Simulation summary

compound	system	theory	remark	result
Si0.5Ge0.5(100)-(2×1), with one F on each dimer atom	etch step (*Ge)2(*GeF)SiF + F2(g) → (*Ge)(*GeF)SiF2 + *GeF (F2 breaking the Si-Ge back bond), at the Si that starts bonded to F at 1.59, Ge at 2.38, Ge at 2.38 and Ge at 2.46 Å, whose 2.38 Å bond breaks, 1.22 nm² cell	r2SCAN+rVV10	one random arrangement of the alloy	new Si-F bond length in the product 1.58 Å; new Ge-F bond length in the product 1.80 Å
H/4H-SiC(0001) at a coverage of one H on every surface Si site	etch step (*C)3Si• + XeF2(g) → (*C)3SiF + XeF(g) (the dangling bond taking F from XeF2), cell area 0.98 nm²	r2SCAN+rVV10	on the hexagonally stacked one of this polytype's two terraces	new Si-F bond length in the product 1.61 Å
β-phase Si3N4 (10-10) surface functionalized with NH2 at 4.5 groups/nm² and NH at 4.5 groups/nm²	etch step (*N)3Si(NH2) + HF(g) → (*N)2SiF(NH2) + *NH (HF breaking the Si-N back bond), cell area 1.32 nm²	r2SCAN+rVV10	-	new Si-F bond length in the product 1.62 Å; new N-H bond length in the product 1.02 Å